First-principles data

formula  space group  case  method  remark  result
unpassivated germanium (100) in the p(2×2) tilted-dimer structure  -  O atom (bonded to C; O-C 1.14 Å; one of 5 alike) of intact adsorbed dicobalt hexacarbonyl tert-butylacetylene, at a coverage of 0.78/nm²  r²SCAN on r²SCAN+rVV10 geometries  partly dissociated, with a bond stretched by over 18%; less sure, as electrons probably drifted into a level that the hole pulls down  final-state partial charge on O from Bader analysis, including the charge of the core hole -0.69 e; increase in the adsorbate's Bader electron population with the core hole (an overestimate of the charge transfer) 0.33
Re-doped Σ3 (112)[1-10] symmetric tilt grain boundary of fcc Cu  -  replacing the most tightly squeezed copper atom, one solute atom for every 0.63 nm²  r2SCAN meta-GGA  this method missed its lab check  ΔE_seg (bulk Cu substitutional reference, negative = exothermic segregation) 0.22 eV
amorphous multicomponent oxide with In, Ga and Zn cations in a mole ratio of 1:3:6  -  Zn atom (bonded to 4 O; 4.00 Å from the defect) at interstitial H (charge +1; as a hydroxyl; nearest metals Zn at 2.5 Å, Zn at 2.5 Å, Zn at 2.6 Å, Ga at 3.1 Å and In at 3.6 Å)  HSE06 on r²SCAN geometries  such values missed their lab check; a learned potential made the glass; includes a lasting rearrangement of the glass; the sign means little, as η is near 1  ⁶⁷Zn quadrupole coupling C_Q (eQV_zz/h) 8.5 MHz
C2 Si1 Ti3  #194  interstitial O diffusion, O on the C site with that C atom displaced, slowest direction, along [001]  r²SCAN+rVV10 + harmonic transition-state theory on rescaled r²SCAN geometries and vibrations  not checked against measurements; the lowest interstitial has a host atom off its site, which may take a high barrier to reach; most of the impurity would be trapped at vacancies, so a measured diffusivity would be lower; reaching this path from the most stable site may cost more  log₁₀[D(100 °C)/(m² s⁻¹)] -77.0; log₁₀[D(400 °C)/(m² s⁻¹)] -45.2; log₁₀[D(800 °C)/(m² s⁻¹)] -30.5; activation energy for diffusion from the Arrhenius slope at 400 °C 5.27 eV; log10 D0 (D0 in m²/s, T = 400 °C) -5.7
bare Rh(111)  -  band of the O-C stretch of CH3 bonded to O (one mode per cell) at the reacting site before the step OMe* → O* + CH3* (earlier: OMe is adsorbed alone), 1.0 nm² cell  rev-vdW-DF2  not checked against measurements  absolute IR intensity A per cell (E-field perpendicular to the surface) 51 km/mol
Y–O bond cleavage in Y(OH)F(H2O)-OY(OH)2(H2O) (a cluster model of Y2O3) by HF2⁻ in aqueous solution  -  1 M etchant, 3 more waters treated explicitly, bond from the metal to the incoming group forms first  r²SCAN-D4/SMD//B3LYP-D4  this method missed its lab check; includes the metal's uptake of water; the metal may hold too few waters; forms with a further bridge, which can be much lower, were left out  relative Gibbs energy of the post-reaction complex (25 °C, separated reactants as zero) -116.1 kJ mol⁻¹
adsorbate-free Ni (111) facet  -  C atom (in C2H5S; bonded to 3 H and C) of reacted EtSH (split into C2H5S (on Ni) and H (on Ni)), at a coverage of 1.20/nm²  RPBE ΔSCF on r²SCAN+rVV10 geometries  its lab check passed, but had no case like this; other products may be lower; the hole is probably overscreened in this small cell  C 1s BE (vs. EF, one-point calibration to experiment) 284.85 eV
4H-SiC  -  pair made of a substitutional Cl impurity at the C site and a substitutional P impurity at the Si site, 4H polytype, charge 0, Cs symmetry, atom: the defect's P, with 3 C and 3 Si as neighbours  r2SCAN meta-GGA  -  Einstein frequency along the stiffest axis (all other atoms fixed) 528 cm-1; Einstein-oscillator wavenumber ν̃_E for one atom vibrating along its second-stiffest axis in an otherwise rigid lattice 525 cm-1; lowest principal Einstein frequency of the atom with the rest of the lattice held fixed 388 cm-1
As1 Ga1  #216  O_i at the As core of the Lomer edge dislocation, Burgers vector 1/2⟨110⟩, line along ⟨110⟩, glide plane (001), core structure: 5/7 ring, one defect per 16.0 Å of line  HSE06 on r²SCAN geometries  not checked against measurements; includes the potential of a charged line, which depends on the cell; the crystal between the cell's cores is strongly sheared  (0/-2) transition level above the bulk valence band maximum for the defect at the dislocation core 0.56 eV
one Pd-for-Si substitution 4.1 Å deep in NbSi2(10-12) with Si termination  -  -  rev-vdW-DF2  this method missed its lab check on pure metals  energy to replace one silicon atom with palladium using the elemental solids as reservoirs 1.39 eV
uncovered, distorted (100) face of TaN in its cubic phase  -  Cl atom (bonded to Mo, and to Ta of the surface; Cl-Mo 2.42 Å, Cl-surface Ta 2.40 Å) of intact adsorbed MoOCl4, at a coverage of 0.65/nm²  r²SCAN ΔSCF on r²SCAN+rVV10 geometries  not checked against measurements; the thin slab distorts; the surface is metastable, as it has a lower form; partly dissociated, with a bond stretched by over 18%; the slab is probably too thin, so it may be 0.4 eV off; at best metastable, as a reacted form is lower  BE(Cl 2p3/2) + Φ(adsorbate-free surface) − BE(Cl 2p3/2, Cl bonded to Mo in MoOCl4 gas) -3.19 eV; Cl 2p3/2 BE shift, initial-state part (adsorbate-free surface WF added, reference: Cl bonded to Mo in gas-phase MoOCl4) -1.14 eV; Cl 2p3/2 BE shift due to final-state effects, referenced to Cl bound to Mo in MoOCl4 vapor (WF of the adsorbate-free surface added to the BE) -2.05 eV
monoclinic ZrO2  -  substitutional Y impurity at the Zr site, net magnetization 1 μB (q = 0), 0 μB (q = -1)  HSE06 + one-dimensional multiphonon theory  the same atoms are lower as another defect; the host also self-traps holes; from an extrapolated curve; near or past the s-wave limit, so it only shows fast capture; such values missed their lab check badly, and real capture can be far faster  direct non-radiative multiphonon capture cross-section for holes at 300 K, defect initially in charge state -1 1.9e-13 cm²; direct non-radiative multiphonon capture cross-section for holes at 150 K, defect initially in charge state -1 2e-13 cm²; direct non-radiative multiphonon capture cross-section for holes at 450 K, defect initially in charge state -1 1.8e-13 cm²; direct multiphonon hole capture coefficient at 300 K for the defect in charge state -1 1.2e-06 cm³/s; thermal activation energy of σp near 300 K, hole capture by the defect in charge state -1 0.00 eV
(0001)-oriented α-Al2O3 with its surface hydroxylated to 15.3 bridging OH per nm²  -  O atom (in C5CrO5; bonded to C; 5.4 Å above the adsorbate-free surface's top heavy atom) of the adsorbed product of the step Cr(CO)6 → Cr(CO)5* + CO, at a coverage of 0.73/nm²  HSE06 ΔSCF on r²SCAN+rVV10 geometries  not checked against measurements; the product may have lower forms  O 1s XPS chemical shift referenced to the O atom bonded to C in the free Cr(CO)6 molecule -2.54 eV
gaseous AlCl3(OH2)  -  name: aquatrichloroaluminium  binary-encounter-Bethe (BEB) theory on Hartree-Fock orbitals with an ωB97M-V threshold  this method missed its lab check  peak electron-impact total ionization cross section (TICS) 13.8 Å²
reaction Ir(CH2CHCHCH2)(Cp)* → Ir(Cp)* + CH2CHCHCH2* on Ir(211) precovered with 1.6 (Cp) per nm²  -  A = 1.82 nm²  rev-vdW-DF2  the barrier may be too high, as the path starts above the reactants' lowest state  Ir-C separation at the saddle point for the dissociating bond 2.57 Å; rigid-slab imaginary frequency at the first-order saddle point, given as a positive number 99 cm-1; total net Bader charge of the adsorbed species in the TS geometry 0.02 e; ZPE correction to Ea,fwd -0.02 eV
isolated Mg adatom on Ti(0001) at an A step (square microfacet)  -  -  RPBE  the same calculation in r2SCAN+rVV10 missed its lab check on metal adatoms  ΔE_ads at the bottom of the step, from the free atom (negative for exothermic adsorption) -1.860 eV